{"formula": "beta-Ga₂O₃", "sg": "C2/m, no. 12", "case": "H–H defect pair (Hᵢ–Hᵢ), charge 0, Cs symmetry, atom: one of the defect's two H, with 1 H as neighbours", "xc": "r2SCAN meta-GGA", "remark": "the structure may be metastable in r2SCAN", "Einstein frequency along the stiffest axis (all other atoms fixed) [1/cm]": 3155, "second-highest vibrational wavenumber from the single-atom partial Hessian (all other atoms frozen) [1/cm]": 903, "single-atom vibrational frequency in the softest direction with all other atoms frozen [1/cm]": 828}
{"formula": "reaction RhH(PF3)4(g) → Rh(s) + 4 PF3(g) + 1/2 H2(g)", "xc": "rev-vdW-DF2", "remark": "this method missed its lab check, putting depositions too far uphill", "ΔE_elec of reaction [eV]": 1.89, "free energy of reaction, ΔGr, at 200 °C and a partial pressure of 1 bar for each gas [eV]": -0.93, "free energy of reaction, ΔGr, at 300 °C and a partial pressure of 1 bar for each gas [eV]": -1.46, "free energy of reaction, ΔGr, at 400 °C and a partial pressure of 1 bar for each gas [eV]": -1.98}
{"formula": "Al replacing Ni at the (011) twin boundary in NiSi with the MnP structure", "case": "Ni substitutional site, 3.1 Å off the boundary plane, 1 solute/0.66 nm²", "xc": "r2SCAN meta-GGA", "remark": "not checked against measurements", "impurity segregation energy with respect to a substitutional lattice site in bulk NiSi (negative if bound) [eV]": -0.03}
{"formula": "wurtzite GaN with B on 2.08% of the cation sites", "case": "stress-free, one quasi-random Ga47BN48 cell, single domain", "xc": "DFT (PBEsol)", "remark": "not checked against measurements", "C11 [GPa]": 348, "C12 [GPa]": 129, "C13 [GPa]": 94, "C33 [GPa]": 387, "C44 [GPa]": 93}
{"formula": "cubic Sc2O3", "sg": "Ia-3", "case": "N on O's site next to a vacancy of O, in the lowest form on its migration path", "xc": "DFT (PBEsol)", "remark": "a rival form or path lies close; not checked against measurements", "minimum principal component of the elastic dipole tensor, charge state +1, Fermi level at the valence band maximum (positive for expansion) [eV]": 0.1, "second-largest principal value of the elastic dipole tensor Pij at q = +1 with the Fermi level at the valence band edge (positive sign for expansion) [eV]": 5.7, "largest principal value of the elastic dipole tensor in charge state +1 with the Fermi level at the VBM (positive for lattice expansion) [eV]": 6.5}
{"formula": "am-InGaZnO₄", "case": "O atom (bonded to 1 Ga and 2 Zn; 1.85 Å from the defect) at interstitial H (charge +1; as a hydroxyl; nearest metals Ga at 2.3 Å, Ga at 2.4 Å, Zn at 2.6 Å, Zn at 2.6 Å and Ga at 2.9 Å)", "xc": "HSE06 on r2SCAN geometries", "remark": "such values missed their lab check; a learned potential made the glass", "oxygen-17 quadrupolar coupling C_Q [MHz]": -4.90}
{"formula": "Ta(HN(CH3)2)(N(CH3)2)N adsorbed on N-terminated ε-TaN(10-11)", "xc": "rev-vdW-DF2", "adsorbate net charge from Bader charge analysis [e]": -0.48, "ΔΦ (after minus before adsorption) at one adsorbate per 1.12 nm² [eV]": -1.26, "largest harmonic frequency of the adsorbed species [1/cm]": 3087}
{"formula": "interstitial H near the interface of amorphous Al2O3 on amorphous InGaZnO4", "case": "4.7 Å into the amorphous InGaZnO4 from interface 1, bonded to 1 O at charge +1, bonded to 1 In + 1 Zn at charge -1, Fermi level at the VBM of amorphous InGaZnO4, against H2 molecules", "xc": "HSE06 hybrid DFT", "remark": "one site in one model; its depth differs with its charge; not checked against measurements", "formation energy for a defect charge of -1 [eV]": 3.46}
{"formula": "amorphous fluorinated silicon oxide (SiOF) with 7 at.% fluorine (simulation cell Si₃₆F₈O₆₈)", "case": "one Ne atom, single-cell bottleneck, center-to-nearest-atom distance 2.44 Å in the pristine glass, closest approach 2.61 Å between Ne and F", "xc": "PBE0-D3(BJ) on r2SCAN+rVV10 geometries", "remark": "not checked against measurements; the glass is a bond-switching model; the top is approximate, as no saddle converged", "overall permeation barrier along the optimal minimum-energy path (MEP) through the glass, referenced to the isolated gas species [eV]": 0.08, "diffusion barrier (highest point on the lowest-barrier path through the glass, relative to the lowest-energy site) [eV]": 0.16}
{"formula": "reaction in which peracetic acid oxidizes the Si–Ge bond of the SiGe model cluster SiH(GeH₃)₂–GeH₃ in water", "case": "microsolvated by 3 additional H2O, c(etchant) = 1 mol/L, oxidation in multiple steps", "xc": "B3LYP-D4/C-PCM", "remark": "this method missed its lab check; ωB97M-V's barriers for Ge and SiGe are far above those from measured etch rates", "ΔG at 25 °C from the lower to the upper of the two points defining the ωB97M-V barrier [kJ/mol]": 110.5}
{"formula": "single Cu adatom on bare wurtzite ZnO(10-10)", "xc": "DFT (PBEsol)", "remark": "the same calculation in r2SCAN+rVV10 missed its lab check on barriers", "hopping barrier along the easiest diffusion direction [eV]": 0.279, "hopping diffusion barrier along the second easiest direction [eV]": 0.902}
{"formula": "CH₂C(O)CHC(CH₂)O on CO-precovered Ru(0001) (3.9 CO/nm²)", "case": "in-plane cell area 1.02 nm²", "xc": "rev-vdW-DF2", "adsorbate net charge from Bader charge analysis [e]": -0.96, "change in surface work function after adsorption [eV]": -0.14, "largest harmonic frequency of the adsorbed species [1/cm]": 3097}
{"formula": "antipolar orthorhombic (Pbca) HfO2 with Sc on 12.5% of the cation sites and compensating vacancies on 3.12% of the O sites", "case": "stress-free, one quasi-random Hf28Sc4O62 cell", "xc": "DFT-LDA", "remark": "not checked against measurements", "energy relative to the polar orthorhombic Pca2_1 phase [meV per formula unit]": -5.7}
{"formula": "quartz-type GeO₂", "case": "N on the O site (N(O)), charge +1, spin 1, about C1 symmetry, nucleus: O with 2 Ge at 1.72 to 1.76 Å, 2.85 Å from the atom with the most spin", "xc": "HSE06 hybrid DFT", "remark": "a lower, rearranged state exists", "a_iso(¹⁷O) [MHz]": -1.85, "anisotropic ¹⁷O hyperfine coupling constant b (A∥ = a + 2b) [MHz]": -1.83, "¹⁷O nuclear quadrupole coupling e²Qq/h [MHz]": -7.58, "η_EFG": 0.53, "N↑ − N↓ in the atom's Voronoi cell [electrons]": 0.017, "s-projected spin magnetization within the atom's PAW sphere [electrons]": 0.001}
{"formula": "amorphous mixed oxide of indium, gallium and zinc in the atomic proportions 1:2:1", "case": "H atom (neighbours Ga at 1.64 Å (which has 3 O), Ga at 1.83 Å (4 O); nearest O at 2.60 and 2.64 Å) at an O vacancy holding one H (charge 0; as H on metal; the missing O was bonded to 1 In and 2 Ga; nearest metals Ga at 1.9 Å, Ga at 1.9 Å, Zn at 3.0 Å, Ga at 3.1 Å and Ga at 3.2 Å)", "xc": "LAK on r2SCAN geometries", "remark": "not checked against measurements; a learned potential made the glass; this form is never the stable one in HSE06", "A_iso(¹H) [MHz]": 6.7, "¹H hyperfine coupling tensor principal component (smallest in magnitude) [MHz]": 6.0, "¹H hyperfine coupling tensor principal component (intermediate in magnitude) [MHz]": 6.2, "largest-magnitude principal value of the ¹H hyperfine tensor [MHz]": 7.9}
{"formula": "activated complex through which NH₃ oxidatively adds to Co(CO)₂(NO) in the gas phase to yield CoH(NH₂)(CO)₂(NO)", "case": "reaction path with 2S+1 = 1", "xc": "ωB97X-D3(BJ)", "remark": "spin-contaminated", "breaking nitrogen–hydrogen bond distance [Å]": 1.85, "bond order (Mayer) of the N–H bond undergoing cleavage": 0.24, "Co···N separation in the nascent bond [Å]": 1.98, "Mayer's bond order for the nascent cobalt-nitrogen bond": 0.73, "Co···H separation in the nascent bond [Å]": 1.45, "Mayer's bond order for the nascent cobalt-hydrogen bond": 0.66}
{"formula": "gas-phase dissociative electron attachment e⁻ + MeOH → OCH3⁻ + H", "case": "parent molecule: methanol", "xc": "CCSD(T)//ωB97X-D3(BJ)", "remark": "not checked against measurements", "0 K thermochemical threshold energy [eV]": 2.90}
{"formula": "Ta((CH₃)₃CN) adsorbed at the (110) face of Al₃Ta with Al termination", "xc": "r2SCAN+rVV10//rev-vdW-DF2", "remark": "the same calculation in rev-vdW-DF2 missed its lab check", "formation energy relative to Ta(s), CH₄(g), NH₃(g) and H₂(g) [eV]": 3.49}
{"formula": "amorphous In-Zn-O with In:Zn = 1:5", "case": "O atom (bonded to 2 In and 2 Zn; 3.76 Å from the defect) at interstitial H (charge +1; as a hydroxyl; nearest metals Zn at 2.3 Å, Zn at 2.4 Å, Zn at 2.4 Å, Zn at 2.5 Å and Zn at 2.9 Å)", "xc": "r2SCAN meta-GGA", "remark": "not checked against measurements; a learned potential made the glass; includes a lasting rearrangement of the glass; without the cell's charged background, about 0.2 eV higher per unit of positive charge; with the core hole its sign may differ", "O 1s XPS binding energy shift (initial-state approximation) referenced to the mean of all O sites in the defect-free film [eV]": -0.31, "initial-state chemical shift of the O 1s XPS binding energy from the same atom's defect-free value [eV]": -0.28}
{"formula": "Au", "sg": "Fm3̄m, no. 225", "case": "interstitial carbon at an intrinsic stacking fault on the (111) plane", "xc": "r2SCAN (VASP)", "Bader charge of C at the lowest-energy site in the fault [e]": -0.5, "distance from C to its nearest Au neighbour at the most energetically favourable site in the fault [Å]": 2.192, "carbon Bader net charge away from the fault (bulk-like site) [e]": -0.3, "minimum C–Au distance far from the fault plane [Å]": 2.032, "relaxation volume far from the fault [Å3]": 13.8}
{"formula": "amorphous mixed oxide of indium, gallium and zinc in the atomic proportions 1:1:2", "case": "O atom (neighbours Ga at 1.85 Å (which has 3 O), Zn at 2.02 Å (4 O), In at 2.14 Å (5 O); 2.65 Å from the defect) at an O vacancy (charge +1; the missing O was bonded to 2 Ga and 1 Zn; nearest metals Ga at 1.7 Å, Ga at 2.2 Å, Ga at 3.1 Å, Zn at 3.3 Å and Zn at 3.4 Å)", "xc": "HSE06 on r2SCAN geometries", "remark": "a learned potential made the glass; this form is never the stable one in HSE06", "s-projected atomic spin population (PAW sphere) [electrons]": 0.006, "l = 1 projected spin population in the atom's PAW augmentation sphere [electrons]": 0.032}
{"formula": "amorphous Al2O3 between Mo(110) electrodes with 6.2 more O per nm²", "case": "model's only O atom bonded to two Al and two Mo in the amorphous Al2O3 in a stack", "xc": "PBEsol on r2SCAN geometries", "remark": "atoms' shifts narrowly missed their lab check; one small model of the interface; the stack has a lower, rebuilt form; the shift's zero is unsure by a few tenths of an eV", "initial-state O 1s binding-energy shift (relative to the mean line 3 to 5.5 Å from the metal in the amorphous Al2O3) [eV]": 0.25}
{"formula": "gaseous MnBr", "case": "name: manganese monobromide", "xc": "ωB97M-V//ωB97X-D3(BJ)", "ground-state multiplicity": 7}
{"formula": "an adlayer of atomic Br on Si-terminated NbSi2(10-12)", "case": "1.53 nm² cell", "xc": "rev-vdW-DF2", "remark": "the surface itself rearranges; at best metastable in rev-vdW-DF2; may be far too high, as forms that rebuild the surface were set aside", "work function of the adsorbate-covered surface at 11.1 per nm² [eV]": 5.16, "average Bader charge per adsorbate at a coverage of 11.1 nm⁻² [e]": -0.52, "work function of the adsorbate-covered surface at 11.7 per nm² [eV]": 5.25, "average Bader charge per adsorbate at a coverage of 11.7 nm⁻² [e]": -0.50}